Mg2ZrS3O (Cm) / PBEsol (remark: doubtful: the cell and its end members may not have kept one structure) / energy of mixing from Mg2ZrO4 and Mg2ZrS4 in the C2/m structure: 73.37 meV/atom